First-principles data

orthorhombic ordered Sn0.5Si0.5O2 (Cmmm), uniaxial [100] strain of -0.5%; PBE; lattice constant a: 6.296 Å; lattice constant b: 6.504 Å; lattice constant c: 2.986 Å; density: 5.725 g/cm³; mean distance to the nearest neighbour: 1.850 Å; shortest distance from Si to its first shell of neighbours: 1.767 Å
hexagonal TaInS2 (P-6m2); PBE; lattice constant a: 3.333 Å; lattice constant c: 8.936 Å; density: 6.950 g/cm³; mean distance to the nearest neighbour: 2.585 Å